DFT results

Calculations on SrVF5 [P21/c] with r²SCAN+U shifted to the HSE06 gap yield a refractive index at long wavelengths of 1.53, an electronic permittivity of 2.33, a refractive index at 589 nm of 1.54, a birefringence at long wavelengths of 0.026, a birefringence at 589 nm of 0.028 and a Abbe number of 55.

With r2SCAN, we obtain for Sc2MgSi2 [P4/mbm] a reflectance (450 nm) of 47 %, a reflectance (550 nm) of 51 %, a reflectance (633 nm) of 52 % and a reflectance (650 nm) of 52 %.

Calculations on Ru4InSb12 [Im-3] with r2SCAN yield an absorption of a small sphere in water (400 to 700 nm) of 6.2 μm²/μm³ and an absorption of a small sphere in water (700 to 1350 nm) of 4.5 μm²/μm³.

Calculations on hexagonal Pt-Ga compound Pt2Ga [P63/mmc] with r2SCAN yield an interband ε2 (0.5 eV) of 40, an interband ε2 (0.75 eV) of 33, an interband ε2 (1 eV) of 30, an interband ε2 (1.25 eV) of 30, an interband ε2 (1.5 eV) of 21 and an interband ε2 (2 eV) of 24.

Calculations on half-Heusler NbCoSb [F-43m] with r2SCAN yield an electrons per atom (filled shells, Sb 5p) of 3.6 and a band centre from the Fermi level (filled shells, Sb 5p) of -4.91 eV.

With r2SCAN, we obtain for monoclinic Ba3PuO6 (barium plutonium oxide) [P21/c] a distance to the next valence band of its spin of 0.00 eV.

With r2SCAN, we obtain for tetragonal Rh-Zn compound Rh8Zn [I4/mmm] an absorption of a small sphere in water (400 to 700 nm) of 8.1 μm²/μm³ and an absorption of a small sphere in water (700 to 1350 nm) of 1.7 μm²/μm³.

Calculations on MgNi3 [R-3m] with r2SCAN yield a magnetisation of 0.30 T and a spin polarisation at Fermi level of -45 %.